According to SG4, Cl_B in CuAl2-type dichromium boride (1 out of 8) (remark: doubtful: it includes the strain energy of another functional's geometry) has a substitutional energy of 4.1 eV. According to PET-MAD-S 1.6 (machine-learned potential), W substituting for Zr (site 1 of 2) in Hf4Zr3Ti (space group Pmn21) (1 in 12) has a substitutional energy of 1.2 eV.